According to DFT-PBE, hcp Al [No. 194] has a Debye temperature from elastic constants of 374.1 K. In experiments on Al (fcc, Fm-3m), the Debye temperature is 390 K (298 K).

According to PET-OMAD-S (machine-learned potential), trigonal NbMoN2 [No. 164] has a Debye temperature from elastic constants of 728.4 K.

According to DFT-PBE, CuAu-ordered In0.5Ga0.5P [No. 115] has a Debye temperature from elastic constants of 346.0 K.

According to PET-MAD-S 1.6+D3(BJ) (machine-learned potential), orthorhombic ordered AlP0.4As0.6 [No. 44] has a Debye temperature from elastic constants of 433.9 K.

At the GFN1-xTB (tight binding) level, InAl7P5As3 [Cm] shows a Debye temperature from elastic constants of 369.2 K.

According to DFT-PBE, tetragonal VNbC2 [No. 123] (keeping the TaNbC2 lattice) has a Debye temperature from elastic constants of 741.9 K.

At the DFT-PBE level, L12 Ni3Fe [Pm-3m] shows a Debye temperature from elastic constants of 493.3 K. As measured, Ni3Fe (phase not stated) has a Debye temperature of 400 K (calorimetric, approximate value, specific heat).

According to DFT-r2SCAN, fcc Ni has a Debye temperature from elastic constants of 513.7 K. As measured, it has a Debye temperature of 375 K (fcc).

At the DFT-PBE level, ScN [P63/mmc] (started as NiAs type) shows a Debye temperature from elastic constants of 782.5 K. As measured, ScN (Fm-3m) has a Debye temperature of 721 K.

At the GFN1-xTB (tight binding) level, hexagonal ordered Sn0.5Ge0.5 [No. 194] (remark: doubtful: it relaxed to a cell whose proportions differ from the given one's by over 8%) shows a Debye temperature from elastic constants of 249.4 K.

According to DFT-PBEsol, trigonal KTlI2 [No. 164] has a Debye temperature from elastic constants of 104.3 K.

At the revPBE level, tetragonal ordered Hf0.5Zr0.5N [No. 123] shows a Debye temperature from elastic constants of 541.7 K.

At the DFT-PBEsol level, rhombohedral Y2ScAlO6 [No. 148] shows a Debye temperature from elastic constants of 585.6 K.

According to PET-OMAD-S (machine-learned potential), orthorhombic InAl2SbAs2 [No. 44] has a Debye temperature from elastic constants of 267.2 K.

According to DFT-PBEsol, monoclinic Cs2InCuO2 [No. 12] (keeping the Cs2AgCuO2 lattice) has a Debye temperature from elastic constants of 112.5 K.

According to DFT-PBE, hexagonal ScLu2AlO6 [No. 187] has a Debye temperature from elastic constants of 478.6 K.